Computed values

isolated nickel adatom on the (111) surface of gold subjected to 3% tensile biaxial strain
functional: transition-state theory on r2SCAN+rVV10
remark: not checked against measurements; functionals disagree on its spin; the prefactor is assumed, and may be tenfold off
per-path rate constant for adatom exchange with a surface atom at 25 °C: 3.5e+07 s⁻¹
per-path rate constant for adatom exchange with a surface atom at 100 °C: 3.6e+08 s⁻¹
per-path rate constant for adatom exchange with a surface atom at 250 °C: 5.1e+09 s⁻¹
per-path rate constant for adatom exchange with a surface atom at 400 °C: 2.3e+10 s⁻¹

single Co adatom on the Ta_0.75Ag_0.25 top layer of Ta(110)
functional: transition-state theory on r2SCAN+rVV10
remark: not checked against measurements; functionals disagree on its spin; the added element's arrangement is assumed; the prefactor is assumed, and may be tenfold off
per-path rate constant for adatom exchange with a surface atom at 25 °C: 76 s⁻¹
per-path rate constant for adatom exchange with a surface atom at 100 °C: 10000 s⁻¹
per-path rate constant for adatom exchange with a surface atom at 250 °C: 2.7e+06 s⁻¹
per-path rate constant for adatom exchange with a surface atom at 400 °C: 5.9e+07 s⁻¹

single W adatom on the Mo_0.75Ag_0.25 top layer of Mo(110)
functional: transition-state theory on PBEsol with r2SCAN+rVV10's prefactor
remark: not checked against measurements; the adatom is metastable, as it's lower once it enters or rearranges the surface; the added element's arrangement is assumed; the prefactor is assumed, and may be tenfold off
per-path rate constant for adatom exchange with a surface atom at 25 °C: 1.3e-18 s⁻¹
per-path rate constant for adatom exchange with a surface atom at 100 °C: 1.6e-12 s⁻¹
per-path rate constant for adatom exchange with a surface atom at 250 °C: 1.4e-05 s⁻¹
per-path rate constant for adatom exchange with a surface atom at 400 °C: 0.095 s⁻¹

a single Pt adatom on one layer of pseudomorphic Cu on Pt(111)
functional: transition-state theory on PBEsol
remark: not checked against measurements; the added element's arrangement is assumed; the prefactor is assumed, and may be tenfold off
per-path rate constant for adatom exchange with a surface atom at 25 °C: 7.7e+09 s⁻¹
per-path rate constant for adatom exchange with a surface atom at 100 °C: 3.7e+10 s⁻¹
per-path rate constant for adatom exchange with a surface atom at 250 °C: 2.4e+11 s⁻¹

a single Ta adatom on Al(100)
functional: transition-state theory on PBEsol
remark: the same calculation in r2SCAN+rVV10 missed its lab check on barriers; the adatom is metastable, as it's lower once it enters or rearranges the surface; the prefactor is assumed, and may be tenfold off
per-path rate constant for adatom exchange with a surface atom at 25 °C: 1.3e+11 s⁻¹
per-path rate constant for adatom exchange with a surface atom at 100 °C: 3.6e+11 s⁻¹